Calculated properties

G0W0@ωB97X-D3(BJ)//ωB97X-D3(BJ) gives gaseous CrO2(OH)(OtBu) (name: (tert-butoxo)(hydroxo)dioxochromium) (remark: not checked against measurements) an ionisation energy of occupied level 19, counted from the highest, degenerate levels grouped of 18.9 eV, an ionisation energy of occupied level 20, counted from the highest, degenerate levels grouped of 22.9 eV, an ionisation energy of occupied level 21, counted from the highest, degenerate levels grouped of 25.3 eV, an ionisation energy of occupied level 22, counted from the highest, degenerate levels grouped of 28.7 eV and an ionisation energy of occupied level 23, counted from the highest, degenerate levels grouped of 30.8 eV.
G0W0@ωB97X-D3(BJ)//ωB97X-D3(BJ) predicts that gaseous WCl5(SMe2) (name: pentachloro(dimethyl sulfide)tungsten) (remark: not checked against measurements) has an ionisation energy of occupied level 19, counted from the highest, degenerate levels grouped of 23.9 eV, an ionisation energy of occupied level 20, counted from the highest, degenerate levels grouped of 24.3 eV, an ionisation energy of occupied level 21, counted from the highest, degenerate levels grouped of 24.6 eV, an ionisation energy of occupied level 22, counted from the highest, degenerate levels grouped of 25.3 eV and an ionisation energy of occupied level 23, counted from the highest, degenerate levels grouped of 26.4 eV.